Computed values

| Crystal | Symmetry | Functional | Wave-like tunneling fraction of the lattice thermal conductivity at 300 K from the Boltzmann transport equation with r2SCAN [%] | Ratio of maximum to minimum directional lattice thermal conductivity at 300 K from the Boltzmann transport equation with the r2SCAN functional | κ_lat along the lowest-conductivity axis (T = 300 K, r²SCAN) [W m-1 K-1] | r2SCAN Boltzmann-equation mean phonon linewidth relative to frequency at 300 K [%] | BTE-calculated mean phonon thermal conductivity κ_ph at 300 K using the r²SCAN functional [W m-1 K-1] |
|---|---|---|---|---|---|---|---|
| Sr3GeN3 | R-3 | Boltzmann equation in r2SCAN | 5.00 | 1.13 | 4.39 | 2.00 | 4.76 |